compound  space group  system  functional  lowest zone-center optical phonon frequency (negative if imaginary) [cm-1]
tetragonal KMgSb  P4/nmm  on the lattice of KMgBi  DFT-r2SCAN  77.66